Calculated properties

Formula, Space group, System, Method, Remark, Result
Mo(c-CCHCHCHCHCH)(C₆H₆)* → Mo(C₆H₆)* + c-CCHCHCHCHCH* on Mo(110), -, -, harmonic transition-state theory on optB88-vdW//rev-vdW-DF2, "the same calculation in rev-vdW-DF2 missed its lab check on barriers; an adsorbate's ring lies on the surface, and has nearly left its metal; the saddle has no imaginary mode on a rigid slab", log10 of the forward rate constant in s⁻¹ at 200 °C 3.9
NbP, "I4₁md, tetragonal", "free-standing 0.66 nm thick (112) film, asymmetric slab of 6 atomic layers, ordered Cl adlayer (3.4 atoms/nm²) on the Nb-terminated top surface", r²SCAN, "not checked against measurements; magnetic here, unlike the bulk, perhaps spuriously", "adsorption energy per Cl atom relative to ½ Cl₂ (negative = bound, no ZPE) -3.30 eV"
Ru(10-10) with a terrace O coverage of 1.1 nm⁻², -, "etch step *Ru + *O → RuO(g) (the Ru is an adatom, and takes O from the terrace), 0.92 nm² surface cell", rev-vdW-DF2//r²SCAN+rVV10, not checked against measurements; a structure isn't fully relaxed; its electronic state is in doubt; r2SCAN+rVV10's magnetism here may be an artefact, forward activation energy 0.82 eV; reverse barrier from the adsorbed products 0.84 eV
α-cristobalite SiO₂(101) surface with 4.9 single silanol groups/nm², -, "reaction Zn-O-H* + InMe3 → Zn-O-InMe2* + CH4 (next cycle's ligand exchange; following O-H* + ZnMe2 → O-ZnMe* + CH4 and then O-ZnMe* + H2O → O-Zn(OH)* + CH4; the grafted Zn is bonded to one O and one OH of the surface), 1.63 nm² supercell", transition-state theory on HSE06-D3(BJ)//r²SCAN+rVV10, r2SCAN+rVV10 missed its lab check on barriers; a lower path may exist, "log10 k for the surface reaction of the adsorbed reactant (k in s⁻¹, 400 °C) 6.3"
"three-step thermal ALD of W on the W(110) surface with sequential WF₆, CH₃CH₂I and H₂ exposures", -, "doses: 10 Pa for 2 s then 100 Pa for 10 s then 100 Pa for 10 s, with 5 s purges", a mean-field microkinetic model on optB88-vdW//rev-vdW-DF2 (worse than guessing on published processes), "this model missed its lab check; no growth of W, with solid WC favoured; that may be false, as this functional puts deposition too far uphill; not yet steady", net per-cycle W growth at 400 °C 0.0051 atoms/nm²
a single Mg adatom on bare InP(110), -, -, GGA-PBEsol, "the same calculation in r2SCAN+rVV10 missed its lab check on metal adatoms; the adatom is metastable, as it's lower once it enters or rearranges the surface", "adatom adsorption energy, E_ads = E(slab+atom) − E(slab) − E(atom) -1.682 eV"
diamond (C), -, "vacancy-Mg pair (VC–MgC), lowest-energy configuration for each charge state", DD-r²SCAN, the spin is unsure, "defect relaxation volume for q = 0 6.1 Å^3; biaxial strain coefficient of the formation energy, (001) plane, tensile strain positive, charge state q = 0 -318 meV/%; strain derivative of the defect formation energy for uniaxial stress along [110] (tensile strain positive), charge state 0, minimum over defect orientations -190 meV/%; rate of change of the formation energy with uniaxial-stress tensile strain along [110], q = 0, highest value over orientations -125 meV/%"
Ni(EtCp)2 adsorbed on Al-terminated Ni2Al3(10-11), -, -, detailed balance with unit sticking on r²SCAN+rVV10//rev-vdW-DF2, the same calculation in rev-vdW-DF2 missed its lab check on binding energies, log10 of the thermal desorption rate constant k_des in s⁻¹ at 200 °C 1.4; log10 of the thermal desorption rate constant k_des in s⁻¹ at 300 °C 4.7; log10 of the thermal desorption rate constant k_des in s⁻¹ at 400 °C 6.9
β-Si3N4(0001) with 6.0 NH2 and 6.0 NH per nm², -, "band of the Si-N stretch of NH2 bonded to Hf and Si (the higher in wavenumber of 2 such; one mode per cell) at the reacting site before the step N-HfCl2(NH2)* + NH3 → N-HfCl(NH2)2* + HCl (earlier: HfCl4 binds at N-H and loses Cl as HCl, then NH3 replaces the grafted group's Cl with NH2, releasing HCl), 1.5 nm² cell", GGA-PBEsol, not checked against measurements, infrared intensity per cell for polarization perpendicular to the surface 49 km/mol
"polar orthorhombic (Pca21) Hf0.5Zr0.5O2 with Sr on 3.12% of the cation sites, compensating vacancies on 1.56% of the O sites and uncompensated vacancies on 1.56% of the O sites", -, "stress-free, one quasi-random Zr16Hf15SrO62 cell, single domain, axis 1 the long one and 3 along the polarization as counted from fluorite", r²SCAN+rVV10, not checked against measurements, "d33 piezoelectric coefficient -1.8 pm/V; d31 piezoelectric coefficient -1.2 pm/V; d32 piezoelectric coefficient -2.2 pm/V; d15 piezoelectric coefficient 0.2 pm/V; d24 piezoelectric coefficient 8.9 pm/V; clamped-film piezoelectric coefficient d33,f along c -2.92 pm/V"
ZnO, "P6₃mc, hexagonal", "Sn on Zn's site at the perfect basal screw dislocation, Burgers vector 1/3⟨11-20⟩, line along ⟨11-20⟩, core structure: shuffle set, in the middle of a six-membered ring, one defect per 12.9 Å of line", r²SCAN, "this method missed its lab check in Si; the core shifts or is rebuilt, so it depends on the defects' spacing", binding energy to the dislocation in charge state +2 (positive = attractive) 0.42 eV
Mo migration along the fcc Ir Σ11 (113)[1-10] symmetric tilt GB, -, -, GGA-PBEsol, the same calculation in r2SCAN missed its lab check, ΔE for moving the solute from its most stable bulk Ir site to the segregation site (negative = downhill) -0.05 eV
the reaction N2O* → N2* + O* on Rh(111) precovered with 6.0 Cl per nm², -, 1.01 nm² cell, r²SCAN+rVV10//rev-vdW-DF2, the same calculation in rev-vdW-DF2 missed its lab check on clean surfaces' barriers; the slab's lower magnetic state isn't used, "activation energy from the adsorbed reactant 0.56 eV; reverse activation barrier from the separately adsorbed products 2.75 eV; transition-state energy referenced to the vapor-phase reactant -0.10 eV; change in apparent activation energy relative to the clean surface, both measured from the gas phase 0.45 eV"
"(100) surface of silicon, initially bare with p(2×2) buckled dimers, after addition of 13.5 fluorine atoms per square nanometer", -, "one impact of a neutral 50 eV Ar atom, angle of incidence 55° (normal = 0°), 1.98 Å from F 1.0 Å above the top and 0.81 Å from F 0.9 Å above the top, 0 K, depth below the topmost host atom, negative for positions above it", r²SCAN molecular dynamics, "one trajectory, not a mean", nearest-neighbor distance of the projectile at t = 26.2 fs 1.76 angstrom; nearest-neighbor distance of the projectile at t = 30.9 fs 1.46 angstrom; nearest-neighbor distance of the projectile at t = 44.8 fs 1.72 angstrom; nearest-neighbor distance of the projectile at t = 72.6 fs 2.72 angstrom; nearest-neighbor distance of the projectile at t = 92.5 fs 2.55 angstrom; nearest-neighbor distance of the projectile at t = 122.6 fs 3.39 angstrom
indium at the coincidence-lattice interface of molybdenum (110) with the titanium-terminated (111) face of TiN, -, "substitutional at the most loosely packed Mo site, 0.98 nm² per solute, 14:13 supercell matching, rotation 0.8°, in-plane strain in TiN of 0.2% and -2.7%", r²SCAN, "not checked against measurements; an idealized interface, with no sites tried inside the TiN", segregation energy relative to a substitutional site in bulk Mo (negative = favorable segregation) -0.55 eV
(001)-oriented ferroelectric PbZr₀.₅Ti₀.₅O₃ film (P4mm) sandwiched between short-circuited rhodium-terminated RhAl(001) electrodes, -, "16 cation planes thick, ending in (Zr,Ti)O2 below and PbO above, ordered alloy, CsCl-type RhAl strained to fit the film, abrupt single-domain model, polarized toward the top interface", RPBE on r²SCAN+rVV10 geometries, the same calculation in HSE06 missed its lab check; the electrode is strained by up to 5.2%, electron Schottky barrier height with polarization pointing away from the interface 1.33 eV; electron barrier Φ_e at the interface with positive bound polarization charge 0.87 eV; Schottky barrier for holes Φ_Bp (P away from the contact) 1.16 eV; p-type Schottky barrier with polarisation pointing towards the interface 1.63 eV
O impurity at the Σ5 (210)[001] symmetric tilt grain boundary in face-centered cubic Al, -, area per solute atom of 0.89 nm², RPBE, the same calculation in r2SCAN missed its lab check, "segregation energy at the most stable site, relative to an interstitial site in bulk Al (negative = favorable segregation) -0.14 eV"
SiH₃SiHSiH₃ adsorbed on the Co/Si-terminated (100) surface of CoSi precovered with 1.3 iPr-amd per nm², -, "1.56 nm² cell, iPr-amd: N,N'-diisopropylacetamidinate", rev-vdW-DF2, this method missed its lab check on clean surfaces; the clean surface's cell may differ in width, ΔΔE_ads vs. clean surface (positive = weaker binding) 0.87 eV
reaction SiH3Cl* → SiH3* + Cl* on Si-terminated PtSi(011) (axes b < a < c) precovered with 3.8 CH2CHCH2 per nm², -, surface cell area 1.58 nm², RPBE//rev-vdW-DF2, not checked against measurements, reaction energy at infinite separation of the adsorbed species -0.77 eV
amorphous In-Ga oxide (In:Ga = 1:2), -, hydroxyl's O at interstitial H (charge +1), r²SCAN ΔSCF, "a learned potential made the glass; without the cell's charged background, about 0.2 eV higher per unit of positive charge; some sites aren't minima in HSE06; some sites include a lasting rearrangement of the glass", "mean O 1s core-level binding-energy shift over 32 sites (relative to the O mean in the defect-free film) 1.31 eV; O 1s binding energy minus its mean over O atoms in the defect-free film, lowest of 32 sites 0.61 eV; O 1s core-level binding energy shift relative to the O average in the defect-free film (maximum over 32 sites) 2.40 eV; average O 1s binding energy shift of the 7 O atoms coordinated by 2 Ga, with respect to the O average in the defect-free film 1.60 eV; O 1s core-level binding energy shift relative to the O average in the defect-free film, averaged over the 7 sites bonded to 2 In and 1 Ga 1.22 eV; O 1s core-level binding energy shift relative to the O average in the defect-free film, averaged over the 10 sites bonded to 1 In and 1 Ga 1.30 eV"
amorphous ZnSnO3, -, "reaction Zn-O + HCl → Zn-Cl + H-O of one molecule with one Zn-O bond, at one 2.01 Å bond picked for a low transition state, with the attacked Zn bonded to 4 O, and the leaving O to 2 Sn and 1 Zn at angles of 98° and 132° to the bond", PBE0-D3(BJ) on r²SCAN+rVV10 geometries, a learned potential made the glass, calculated Γ-point band gap of the cell before the molecule is introduced 3.13 eV
V-doped 2H-MoTe₂ (P63/mmc) with 4.17% of Mo sites substituted (5.4×10²⁰ cm⁻³), -, "layered bulk, periodic dopants (q = 0), undoped r2SCAN+rVV10 cell, w/o SOC", TASK on r²SCAN+rVV10 geometries, not checked against measurements, "E_K − E_c in the undoped host 0.027 eV; change upon doping in the energy offset of the K conduction valley from the CBM -0.004 eV; E_v − E_v,K (undoped host) 0.038 eV; change on doping of the energy by which the K valence valley sits below E_V -0.028 eV"
GaAs, -, "Ca on the Ga site (CaGa), net charge -1 e", r²SCAN, such values missed their lab check; one k-point can split like atoms by about 0.3 eV, "initial-state As 3d core-level binding-energy shift relative to the perfect crystal, averaged over 4 atoms 2.7 Å from the defect center -0.97 eV"
zinc-blende SiGe, F-43m, "Ta on Si's site, an ordered alloy, charge -1, spin 1, about Td symmetry, nucleus: Si with 4 Ge at 2.40 Å, 6.8 Å from the atom with the most spin, mean of 12 alike", r²SCAN on HSE06 geometries, -, Voronoi spin population of the atom 0.001 electrons